DFT results

We ran a collision-limit estimate on PBE0-D3(BJ) on the gas-phase reaction Si(SiH3)(NMe2)3 → Si(NMe2)3 + SiH3 (remark: not checked against measurements) and found that its upper limit of log10 k∞ (k∞ in s⁻¹) at 200 °C is -15.8, its upper limit of log10 k∞ (k∞ in s⁻¹) at 300 °C is -9.8 and its upper limit of log10 k∞ (k∞ in s⁻¹) at 400 °C is -5.6.